- HfTaN2 (Pbcm, orthorhombic): r²SCAN Re ε_r at 633 nm wavelength 8.2, ε_2 at 633 nm 7.5
- SrLaPt2 (Amm2, orthorhombic): r²SCAN optical reflectivity R at 450 nm 49 %, optical reflectivity R at 550 nm 45 %, optical reflectivity R at 633 nm 43 %, optical reflectivity R at 650 nm 43 %
- FeSe2 (Pa-3): r²SCAN single-crystal elastic constant C11 308 GPa, single-crystal elastic constant C12 32.0 GPa, single-crystal elastic constant C44 91.7 GPa
- La4Ga2Si5 (P2/m, monoclinic): r²SCAN Fermi-level DOS projected onto La 5d orbitals (per eV per La atom) 0.51, Fermi-level DOS projected onto La 4f orbitals (per eV per La atom) 0.063, Fermi-level DOS projected onto Ga 4s orbitals (per eV per Ga atom) 0.009, Fermi-level DOS projected onto Ga 4p orbitals (per eV per Ga atom) 0.16, Fermi-level DOS projected onto Si 3p orbitals (per eV per Si atom) 0.16